{"compound": "orthorhombic Mg5Au6Zn", "space_group": "Immm, orthorhombic", "method": "r2SCAN meta-GGA", "CIELAB lightness": 95, "CIE 1976 a* coordinate": -1, "b* (CIELAB color)": 0.00, "C*ab": 1}
{"compound": "tetragonal VW3Cr4", "space_group": "P4/mmm, tetragonal", "method": "r2SCAN meta-GGA", "CIELAB lightness": 82, "CIE 1976 a* coordinate": 0.00, "b* (CIELAB color)": 1, "C*ab": 1}
{"compound": "hexagonal NbRuGa", "space_group": "P63/mmc, hexagonal", "method": "r2SCAN meta-GGA", "CIELAB lightness": 82, "CIE 1976 a* coordinate": -1, "b* (CIELAB color)": -3, "C*ab": 3}
{"compound": "tetragonal MnCoRh4Ga2", "space_group": "P4/mmm, tetragonal", "method": "r2SCAN meta-GGA", "CIELAB lightness": 79, "CIE 1976 a* coordinate": 0.00, "b* (CIELAB color)": 1, "C*ab": 1}
{"compound": "tetragonal Ca2Rh5Ga2Sn", "space_group": "P4/mbm, tetragonal", "method": "r2SCAN meta-GGA", "CIELAB lightness": 78, "CIE 1976 a* coordinate": 2, "b* (CIELAB color)": 8, "C*ab": 8}
{"compound": "hexagonal WRh3", "space_group": "P63/mmc, hexagonal", "method": "r2SCAN meta-GGA", "CIELAB lightness": 84, "CIE 1976 a* coordinate": 0.00, "b* (CIELAB color)": -3, "C*ab": 3}
{"compound": "AgNbSe2", "space_group": "P63/mmc", "method": "r2SCAN meta-GGA", "CIELAB lightness": 62, "CIE 1976 a* coordinate": 6, "b* (CIELAB color)": -7, "C*ab": 9}
{"compound": "RhPt3In2", "space_group": "Pmc21", "method": "r2SCAN meta-GGA", "CIELAB lightness": 82, "CIE 1976 a* coordinate": 1, "b* (CIELAB color)": 5, "C*ab": 5}